Simulation summary

(110)-oriented LiMg2Ag surface (Fm-3m), d_slab = 7.1 Å by r²SCAN+rVV10 => electron work function 3.86 eV